First-principles data

## Li2ZnTiH8 (P-1), -3% uniaxial strain along [001]
PET-OMat-S (machine-learned potential) results
remark: doubtful: it relaxed to a cell whose proportions differ from the given one's by over 8%
energy relative to the unstrained cell: -0.344 meV/atom
uniaxial stress, positive in tension: -0.546 GPa

## monoclinic ordered Hf0.5Ti0.5Cl4 (P2), uniaxial [001] strain of +3%, laterally clamped
optB88-vdW results
energy relative to the unstrained cell: 1.691 meV/atom
uniaxial stress, positive in tension: 0.645 GPa

## rhombohedral ScInGa2O6 (R3), biaxially strained by +3% in the (0001) plane
MACE-MPA-0+D3(BJ) (machine-learned potential) results
energy relative to the unstrained cell: 21.54 meV/atom
mean in-plane stress, positive in tension: 10.17 GPa

## B1 calcium sulfide, +1.5% biaxial (001) strain at constant perpendicular cell length
PET-MAD-S 1.6 (machine-learned potential) results
energy relative to the unstrained cell: 4.811 meV/atom
mean in-plane stress, positive in tension: 2.129 GPa

## cinnabar-type mercury selenide, biaxially strained by +0.75% in the (0001) plane
PBE+D3(BJ) results
energy relative to the unstrained cell: 0.343 meV/atom
mean in-plane stress, positive in tension: 0.280 GPa

## Ba6SiGeO10 (I-42m), -1% biaxial strain in the (110) plane
DFT (r2SCAN) results
energy relative to the unstrained cell: 1.789 meV/atom
mean in-plane stress, positive in tension: -1.495 GPa

## orthorhombic NdLaCo10 (Pmmm), biaxially strained by -1% in the (100) plane
MACE-MPA-0 (machine-learned potential) results
energy relative to the unstrained cell: 1.503 meV/atom
mean in-plane stress, positive in tension: -1.702 GPa

## Ag2Cu2Al3 (I4mm), -0.5% biaxial strain in the (001) plane
SevenNet-l3i5 (machine-learned potential) results
remark: doubtful: it relaxed to a cell whose proportions differ from the given one's by over 8%
energy relative to the unstrained cell: 0.094 meV/atom
mean in-plane stress, positive in tension: -0.169 GPa